DFT results

tetragonal CuNiScSi₂(001) [#119] (terminated by Si over NiCu) was studied in r²SCAN, where its workfunction equals 4.57 eV.